Simulation summary

Formula & Case & Method & Remark & Hf 4f7/2 core-level binding energy (CLBE, from the surface's pre-adsorption vacuum level, aligned to one measured peak) [eV] \\
\hline
bare monoclinic HfO2(-111) & surface Hf atom (bonded to 6 O, and to O of the adsorbate; 1.3 Å below the adsorbate-free surface's top heavy atom) beside intact adsorbed iPrOH, coverage 0.76 per nm² & r²SCAN ΔSCF on r²SCAN+rVV10 geometries & its lab check passed, but had no case like this; its calibration, in a metal, may not carry over; less sure for a transition metal in a compound & 21.62 \\